First-principles data

At the GAM level, the (101) face of alpha-CuAlBr4 (film thickness 15.0 Å) shows an EA of 3.2 eV.